DFT results

Li3Al2 (R-3m, No. 166) by PBEsol -> atomic volume 16.1 A^3/atom
In2AlAs3 (Imm2, No. 44) by PBEsol -> atomic volume 26.3 A^3/atom